Simulation summary

DFT (PBEsol) gives a neutral Si-on-Ge antisite (next to 3 Si and 1 Sn) in SnSi2Ge3 (P3m1) (24-atom cell) a density of states N(E) averaged over approximately E_F ± 0.4 eV of 0.099 states/eV per atom.

DFT (PBE) gives S substituting for C in La3InC (Pm-3m) (12.5% S) a density of states N(E) averaged over approximately E_F ± 0.4 eV of 0.708 states/eV per atom.

DFT (PBE) predicts that a (100)-oriented surface of monoclinic Pd2Ni3 (C2/m) (slab thickness = 3.7 Å) has a WF of 4.87 eV.

DFT (PBE) predicts that neutral V_N (site 1 of 4) in orthorhombic Sc4AlInN6 (Cmmm) (pure-element reservoirs, 24-atom supercell) has a defect formation enthalpy ΔH_f of 1.77 eV.

PBE+D3 gives a (100)-oriented surface of orthorhombic ordered Cs0.5Rb0.5O (Imm2) (slab thickness = 8.4 Å) a conduction band minimum below the vacuum level of 0.94 eV.

WC gives a (001)-oriented surface of monoclinic Ti3GaAl2 (P2/m) (slab thickness = 20.8 Å) a density of states N(E) averaged over approximately E_F ± 0.2 eV of 1.023 states/eV per atom.

DFT (PBE) predicts that monoclinic ordered In0.5AlGa0.5O3 (Cm) has an average nearest-neighbor distance around Al (CN = 4) of 1.796 angstrom.

LAK predicts that BaCaH4Ge2O8 (I-4) (remark: doubtful) has a directionally averaged hole effective mass (harmonic mean) of 3.912 m₀.

WC gives a (111)-oriented surface of fcc Co (slab thickness = 8.0 Å) a WF of 3.97 eV. Experimentally, Co (fcc, Fm-3m) has a work function of 5 eV.

PET-MAD-S 1.6 (machine-learned potential) predicts that an ultrathin sheet of rhombohedral Pt3Se5S (R3) (1-layer-thick film) (remark: doubtful: it includes the strain energy of another functional's geometry) has a formation energy from the elements of -0.43 eV/atom.

revPBE predicts that the (100) surface of Mn2Fe3 (C2/m) (3.5 Å film) (remark: doubtful) has a WF of 4.47 eV.

DFT (PBE) gives a (110)-oriented surface of orthorhombic Fe3NiB2 (Fmm2) (slab thickness = 3.5 Å) a computed energy gap of 0.00 eV.

DFT (PBEsol) predicts that neutral V_La in hexagonal LaCu2 (P6/mmm) (simulation box of 36 atoms) has a density of states N(E) averaged over approximately E_F ± 0.4 eV of 0.645 states/eV per atom.

PBE+D3(BJ) predicts that MgZnCl4 (C2/m) has a lattice constant a of 11.87 angstrom, a b-axis length of 3.584 angstrom, a lattice parameter c of 6.199 angstrom, a mass per unit volume of 2.961 g/cm³, a mean nearest-neighbor separation of 2.479 angstrom and a lattice parameter β (conventional cell) of 100.0 degrees.

SevenNet-0 (machine-learned potential) gives monoclinic ordered Sn0.5Si0.25Ge0.25O2 (C2) a formation energy from the elements of -1.81 eV/atom.

r2SCAN meta-GGA gives a (11-20)-oriented surface of rhombohedral ordered ZnSe0.2Te0.8 (R3m) (slab thickness = 4.2 Å) an E_vac − E_VBM of 5.70 eV.